Formula  Space group  System  Functional  Remark  Result
Al  Fm-3m  Al-site Hf at the (111) ISF  r2SCAN (VASP)  not checked against measurements; the reference site may not be converged  segregation energy (on the site nearest the fault plane, negative if bound) -0.189 eV
Au  Fm-3m  Au-site Fe at the (111) ISF  PBEsol on r2SCAN geometries  not checked against measurements  segregation energy (on the site nearest the fault plane, negative if bound) 0.074 eV; segregation energy (on the lowest site near the fault, negative if bound) 0.003 eV
GaSb  F-43m  Ga-site Zr at the (111) ISF, in the q = +1 charge state  PBEsol on r2SCAN geometries  not checked against measurements  segregation energy (on the site nearest the fault plane, negative if bound, from the side of the polar fault on which the guest's energy is lower) -0.185 eV
GaAs  F-43m  O on As's site at the extrinsic stacking fault on (111), charge +1  HSE06 on r2SCAN geometries (VASP)  not checked against measurements; uncertain by about 0.005 eV from the potential step across the fault  segregation energy (on the site nearest the fault plane, negative if bound, from the side of the polar fault on which the guest's energy is lower) 0.018 eV; segregation energy (on the lowest site near the fault, negative if bound, from the side of the polar fault on which the guest's energy is lower) -0.056 eV
Si-terminated IrSi(011) with one Ir atom 0.8 Å below the surface replaced by Sn  -  Sn relaxes to an off-site position, axes chosen so that b < a < c  rev-vdW-DF2  this method missed its lab check on pure metals; reference state: a whole plane shifted sideways, so it may depend on the slab's size; reference state: metastable, as a structure with a displaced host atom lies lower  segregation energy (from the like site 3.5 Å deep, negative if this site is favored) -1.80 eV
Co/Si-terminated CoSi(100) with one Co atom 0.1 Å below the surface replaced by C  -  structural relaxation displaces carbon from the site  RPBE on rescaled rev-vdW-DF2 geometries  the same calculation in rev-vdW-DF2 missed its lab check on pure metals; reference state: run without spin, though it may be magnetic  segregation energy (from the like site 4.3 Å deep, negative if this site is favored) -2.00 eV
Ir  Fm-3m  Ir-site Li at the (111) ISF  r²SCAN  not checked against measurements  segregation energy (on the site nearest the fault plane, negative if bound) -0.412 eV
Si  Fd-3m  Sb on Si's site at the intrinsic stacking fault on (111), charge 0, with its carrier, as in a heavily doped crystal  HSE06 on r2SCAN geometries (VASP)  not checked against measurements; the cell has little or no gap; may be wrong, to judge by measurements  segregation energy (on the site nearest the fault plane, negative if bound) -0.063 eV
Ge  Fd-3m  Te solute atom at an Ge lattice site, coherent TB on (111),, in the q = 0 charge state  PBEsol on r2SCAN geometries  not checked against measurements; the reference site may not be converged; the charge may not stay on the guest; a lower structure may be missing  segregation energy (on the site nearest the fault plane, negative if bound) -0.114 eV; segregation energy (on the lowest site near the fault, negative if bound) -0.213 eV
W  Im-3m  Nb solute atom at an W lattice site, coherent TB on (112),  RPBE on r2SCAN geometries  not checked against measurements  segregation energy (on the site nearest the fault plane, negative if bound) 0.023 eV
SiC  P63mc  Sc on Si's site at the double Shockley stacking fault (6,2) on (0001), 4H polytype, Zhdanov numbers counted towards the Si face, charge -1  HSE06 on r2SCAN geometries (VASP)  not checked against measurements; uncertain by about 0.01 eV from the potential step across the fault  segregation energy (on the site nearest the fault plane, negative if bound, from the bulk's cubic site, from the side of the polar fault on which the guest's energy is lower) 0.423 eV; segregation energy (on the lowest site near the fault, negative if bound, from the bulk's cubic site, from the side of the polar fault on which the guest's energy is lower) 0.264 eV
Nb  Im-3m  W on Nb's site at the coherent twin boundary on (112), after sliding sideways from the ideal structure  PBEsol on r2SCAN geometries  not checked against measurements  segregation energy (on the site nearest the fault plane, negative if bound) 0.130 eV; segregation energy (on the lowest site near the fault, negative if bound) 0.023 eV
Cu_Mo in Mo(111) (site depth 0.7 Å)  -  -  BEEF-vdW on rescaled rev-vdW-DF2 geometries  the same calculation in rev-vdW-DF2 missed its lab check on pure metals; reference state: run without spin, though it may be magnetic  segregation energy (from the like site 5.2 Å deep, negative if this site is favored) -1.04 eV
InP  F-43m  Ga on In's site at the antiphase boundary on (110), after sliding sideways from the ideal structure, charge 0  PBEsol on r2SCAN geometries  not checked against measurements; the reference site may not be converged  segregation energy (on the site nearest the fault plane, negative if bound) -0.024 eV
TiSi2  Fddd  Ga replacing Ti at a stacking fault with (001) fault plane, fault vector 1/4[110], cell axes ordered b < a < c  RPBE on r2SCAN geometries  not checked against measurements  segregation energy (on the site nearest the fault plane, negative if bound) -0.268 eV
C in place of one Ti atom 0.2 Å below the TiN(100) surface  -  structural relaxation displaces carbon from the site  RPBE on rescaled rev-vdW-DF2 geometries  the same calculation in rev-vdW-DF2 missed its lab check on pure metals; a host atom moved far off its site; reference state: run without spin, though it may be magnetic  segregation energy (from the like site 4.2 Å deep, negative if this site is favored) -2.07 eV
InAs  F-43m  Mg substituting for In at the (110) antiphase boundary, with an in-plane translation away from the ideal structure, q = -1  HSE06 on r2SCAN geometries  not checked against measurements  segregation energy (on the site nearest the fault plane, negative if bound) 0.440 eV; segregation energy (on the lowest site near the fault, negative if bound) -0.052 eV
GaP  F-43m  Ga-site As at the (111) ISF, in the q = 0 charge state  PBEsol on rescaled r2SCAN geometries (VASP)  not checked against measurements  segregation energy (on the site nearest the fault plane, negative if bound) -0.195 eV
Ti  P6_3/mmc  interstitial boron atom at an I₂-type stacking fault on (0001)  RPBE on r2SCAN geometries  not checked against measurements; the reference site may not be converged  segregation energy (on the lowest site in the fault, negative if bound) -0.427 eV
Rh  Fm-3m  Rh-site Re at the (111) ISF  PBEsol on r2SCAN geometries  not checked against measurements  segregation energy (on the site nearest the fault plane, negative if bound) -0.123 eV
As in place of one Nb atom 3.3 Å below the Si-terminated NbSi2(10-12) surface  -  -  rev-vdW-DF2  this method missed its lab check on pure metals; metastable, as a structure with a displaced host atom lies lower; reference state: metastable, as a structure with a displaced host atom lies lower  segregation energy (from the like site 4.1 Å deep, negative if this site is favored) -0.27 eV
GaN  F-43m  Ga-site Sn at the (111) ISF, in the q = +1 charge state  PBEsol on r2SCAN geometries  not checked against measurements  segregation energy (on the site nearest the fault plane, negative if bound, from the side of the polar fault on which the guest's energy is lower) 0.069 eV; segregation energy (on the lowest site near the fault, negative if bound, from the side of the polar fault on which the guest's energy is lower) -0.004 eV
Sb in place of one Zr atom 4.3 Å below the Si-terminated ZrSi2(021) surface  -  axes c < a < b  BEEF-vdW on rescaled rev-vdW-DF2 geometries  the same calculation in rev-vdW-DF2 missed its lab check on pure metals; reference state: metastable, as a structure with a displaced host atom lies lower  segregation energy (from the like site 4.6 Å deep, negative if this site is favored) 0.18 eV
Pt in place of one Ni atom 0.7 Å below the Ni-terminated δ-Ni2Si(100) surface  -  axes b < a < c  BEEF-vdW on rescaled rev-vdW-DF2 geometries  the same calculation in rev-vdW-DF2 missed its lab check on pure metals  segregation energy (from the like site 3.8 Å deep, negative if this site is favored) -0.46 eV
Ru  P6_3/mmc  W_Ru at the (0001) I1 stacking fault  PBEsol on r2SCAN geometries  not checked against measurements; the reference site may not be converged  segregation energy (on the site nearest the fault plane, negative if bound) -0.062 eV
Ag  Fm-3m  Co solute atom at an Ag lattice site, coherent TB on (111),  RPBE on r2SCAN geometries  not checked against measurements; an electronic state is unsure  segregation energy (on the site nearest the fault plane, negative if bound) 0.060 eV; segregation energy (on the lowest site near the fault, negative if bound) 0.005 eV
RuAl  Pm-3m  Zr substituting for Ru at the (112) antiphase boundary, shift vector 1/2[11-1], laterally offset from the ideal fault structure  RPBE on r2SCAN geometries  not checked against measurements  segregation energy (on the site nearest the fault plane, negative if bound) -0.749 eV
C  Fd-3m  B solute atom at an C lattice site, coherent TB on (111),, in the q = -1 charge state  HSE06 on r2SCAN geometries  not checked against measurements  segregation energy (on the site nearest the fault plane, negative if bound) -0.075 eV
ZnO  P6_3mc  Mn_Zn at the (11-20) prismatic stacking fault, R = 1/2[1-101], q = 0  r²SCAN  not checked against measurements  segregation energy (on the site nearest the fault plane, negative if bound) -0.072 eV
Pt  Fm-3m  Se on Pt's site at the intrinsic stacking fault on (111)  RPBE on r2SCAN geometries  not checked against measurements; a lower structure may be missing; may be too low, as whole planes slid  segregation energy (on the site nearest the fault plane, negative if bound) -0.635 eV
MoSi2  I4/mmm  P replacing Si at a stacking fault with (110) fault plane, 1/4[1-11] translation across the fault plane  PBEsol on r2SCAN geometries  not checked against measurements  segregation energy (on the site nearest the fault plane, negative if bound) 0.182 eV; segregation energy (on the lowest site near the fault, negative if bound) 0.045 eV
Ti in place of one N atom 0.8 Å below the N-terminated ε-TaN(10-11) surface  -  Ti relaxes off the site  RPBE on rescaled rev-vdW-DF2 geometries  the same calculation in rev-vdW-DF2 missed its lab check on pure metals; reference state: metastable, as a structure with a displaced host atom lies over 1 eV lower  segregation energy (from the like site 4.8 Å deep, negative if this site is favored) -6.28 eV